Computed values

hafnium zirconate (HfZrO₄) in #7, titanium substitutional on hafnium (TiHf), spin magnetic moments of 0 and 1 μB in charge states 0 and -1, respectively | r2SCAN (remark: this method missed its lab check) | acceptor ionization energy (0/-) 3.28 eV | E_CBM - E(0/-) 1.19 eV
amorphous InGaZnO4 with 6.9 OH per nm², W atom (in F4W; bonded to 4 F, and to 2 O of the surface) of the adsorbed product of the step O-H* + O-WF5* → (O)2WF4* + HF (earlier: WF6 binds at O-H and loses F as HF), coverage 0.86 per nm² | HSE06 ΔSCF on r2SCAN+rVV10 geometries (remark: not checked against measurements; one small patch, and a learned potential made the glass; the surface is metastable, as it has a lower form; the product may have lower forms; less sure, as electrons probably drifted into a level that the hole pulls down; less sure for a transition metal in a compound) | tungsten 4f7/2 core-electron binding energy shift (ΔCEBE) from W bonded to 6 F in gaseous WF₆ -4.17 eV
SiH₂I₂(ads) → SiH₂I(ads) + I(ads) on C54 TiSi₂(111) (Si termination, CH₃CH(CH₃)O precoverage 4.4 nm⁻²), 1.36 nm² surface supercell | r2SCAN+rVV10//rev-vdW-DF2 (remark: not checked against measurements; the surface itself rearranges; the layer rearranges into a lower form than its reference; an adsorbed state may be short-lived; the layer rearranges into a higher form than its reference, and a lower one may exist; the layer has a lower arrangement that the search missed; the search may have missed a lower arrangement of the layer) | Δ_rE for separately adsorbed species 0.08 eV
amorphous In-Ga-Zn oxide (In:Ga:Zn = 1:3:6), O atom (bonded to 1 In and 2 Ga; 3.33 Å from the defect) at an O vacancy (charge +2; the missing O was bonded to 1 Ga and 2 Zn; nearest metals Zn at 2.3 Å, Zn at 2.4 Å, Ga at 2.5 Å, Zn at 2.9 Å and Ga at 3.0 Å) | LAK on r2SCAN geometries (remark: such values missed their lab check; a learned potential made the glass) | electric quadrupole coupling constant C_Q of the O-17 nucleus 4.65 MHz
Si(CH₃)(OH)₂–OSiH₃ + H₃O⁺(aq) (Si–O acid hydrolysis, low-k OSG cluster model), explicit solvation by 2 further H2O, 1 mol dm⁻³ etchant, by an associative mechanism | PBE0-D3(BJ)/SMD//B3LYP-D4 (remark: this method missed its lab check; probably too high, as the hydronium must stay beside the bond) | effective activation Gibbs energy at 25 °C (maximum rise above the lowest preceding minimum, reactants included) 88.5 kJ/mol | log10 k (Eyring, per bond, k in s⁻¹, 25 °C, 1 M etchant) -2.7
h-boron nitride in #194, nitrogen on the boron site (NB), spin magnetic moments of 0 and 1 μB in charge states 0 and -1, respectively | r2SCAN (remark: the same atoms are lower as another defect; this method missed its lab check) | acceptor ionization energy (0/-) 4.44 eV | E_CBM - E(0/-) 0.35 eV
anatase titanium(IV) oxide in #141, bismuth substitutional on titanium (BiTi), spin magnetic moments of 1 and 0 μB in charge states 0 and -1, respectively | HSE06 + one-dimensional multiphonon theory (remark: one charge is never the lowest (negative U); other routes probably dominate; depends on where the coupling is taken; such values missed their lab check badly, and real capture can be far faster) | direct MPE electron capture cross section at room temperature (initial charge 0) 3.8e-19 cm² | direct MPE electron capture cross section at 150 K (initial charge 0) 4.7e-19 cm² | direct MPE electron capture cross section at 450 K (initial charge 0) 3.6e-19 cm² | C_n (300 K, direct multiphonon capture, defect charge q = 0 before capture) 4.8e-12 cm³/s | activation energy of the electron capture cross-section near 300 K, charge state 0 0.00 eV
amorphous HfO₂ on an amorphous InGaZn₄O₇ substrate, In atom (bonded to 4 O at 2.15 to 2.28 Å; 1.9 Å from the defect's centre; 4.1 Å into the amorphous InGaZn4O7 from the interface) at an O vacancy (charge 0; 5.5 Å into the amorphous InGaZn4O7 from the interface) in a stack | r2SCAN ΔSCF on HSE06 geometries (remark: atoms' shifts narrowly missed their lab check; one small model of the interface) | In 3d binding energy shift relative to the average inside the defect-free amorphous InGaZn₄O₇ -0.04 eV
amorphous HfO₂ with 6.7 F atoms/nm², surface Hf atom (bonded to 3 O and 3 F, and to Br of the adsorbate; 2.7 Å below the adsorbate-free surface's top heavy atom) beside intact adsorbed HBr, surface coverage 0.84 nm⁻² | r2SCAN ΔSCF on r2SCAN+rVV10 geometries (remark: its lab check passed, but had no case like this; one small patch, and a learned potential made the glass; the surface is metastable, as it has a lower form; at best metastable, as a reacted form is lower; a bond of the surface opens; less sure for a transition metal in a compound) | Hf 4f7/2 binding energy shift relative to the substrate peak 0.69 eV | Hf 4f7/2 CLS in the initial-state approximation, relative to the substrate peak 0.54 eV | final-state relaxation term in BE(Hf 4f7/2) − BE(substrate Hf 4f7/2) 0.15 eV
lone Rh adatom at a square-microfaceted A step on Re(0001) | transition-state theory on PBEsol with r2SCAN+rVV10's prefactor (remark: the same calculation in r2SCAN+rVV10 missed its lab check on barriers) | edge-diffusion jump rate per path along the base of the step at 25 °C 1e-07 s⁻¹ | edge-diffusion jump rate per path along the base of the step at 100 °C 0.00090 s⁻¹ | edge-diffusion jump rate per path along the base of the step at 250 °C 29 s⁻¹ | edge-diffusion jump rate per path along the base of the step at 400 °C 9000 s⁻¹
4H-SiC in P63mc, As on Si's site next to Cl on C's site, 4H polytype, charge 0, on the Si site with 4 C at 1.89 to 1.90 Å and the C site with 4 Si at 1.88 to 1.90 Å | r2SCAN | C Bader charge averaged over 3 atoms located 2.3 Å from the center of the defect -2.27 e | Si Bader charge averaged over 2 atoms located 2.9 Å from the center of the defect 2.73 e | q_Bader(Si) for one atom 3.3 Å from the defect center 1.95 e | C Bader charge averaged over 2 atoms located 3.4 Å from the center of the defect -2.74 e | Si Bader charge averaged over 3 atoms located 3.6 Å from the center of the defect 2.73 e | C Bader charge averaged over 3 atoms located 4.2 Å from the center of the defect -2.73 e
adsorbed RhF₂ on RhAl(110) (mixed Al/Rh termination, Cl precoverage 3.0 nm⁻²), 1.01 nm² surface supercell | rev-vdW-DF2 | shortest Rh_ads–Rh_surf distance 2.64 angstrom | d_min(Rh–Al), adsorbate Rh to surface Al 2.81 angstrom | d_min(F–Al), adsorbate F to surface Al 1.80 angstrom | longest Rh-F bond length in the adsorbate 2.05 angstrom
amorphous Ga-Zn mixed oxide with a molar Ga-to-Zn ratio of 2:1, O atom (bonded to 3 Ga; 3.62 Å from the defect) at an O vacancy with one H 3.4 Å away (charge +1; as H on metal; the missing O was bonded to 2 Ga and 1 Zn; the metals nearest to the vacant site are Ga at 1.7 Å, Ga at 2.0 Å, Zn at 2.1 Å, Ga at 3.3 Å and Zn at 3.4 Å) | LAK on r2SCAN geometries (remark: such values missed their lab check; a learned potential made the glass) | electric quadrupole coupling constant C_Q of the O-17 nucleus 4.40 MHz
a parallel bilayer of H-WTe2 sliding from AbA BcB to AbA CaC stacking, sites lettered from the bottom, anions in capitals | r2SCAN+rVV10 (remark: not checked against measurements) | change in the vacuum-to-vacuum electric potential difference, top minus bottom 100.4 mV | switchable 2D polarisation (half the magnitude of the change in vertical dipole per unit area) 0.445 pC/m | interlayer BE 21.11 meV/Å^2 | energy barrier to lateral sliding of the layers 17.85 meV per unit cell | sliding energy barrier per unit area 1.644 meV/Å^2 | ideal interlayer shear strength 407 MPa
antipolar Pbca phase of HfO₂ with 3.12% of anion sites occupied by N and 1.56% of O sites left vacant for charge compensation, in its most stable orientation for a coherent match to the (001) plane of the polar polymorph under -2% biaxial strain, Hf₃₂O₆₁N₂ supercell | r2SCAN (remark: not checked against measurements) | shortest pseudocubic lattice parameter 4.931 angstrom | middle pseudocubic lattice parameter 5.138 angstrom | maximum pseudocubic lattice parameter 5.242 angstrom
gas-phase dissociative electron attachment e⁻ + CoCp(CO)(CNMe) → Co(CO)(CNMe)⁻ + Cp, CNMe: methyl isocyanide | PBE0-D3(BJ)//ωB97X-D3(BJ) (remark: not checked against measurements; the double hybrid and the other functionals disagree; a ground state's spin is unsure) | thermodynamic threshold (T = 0 K) 2.52 eV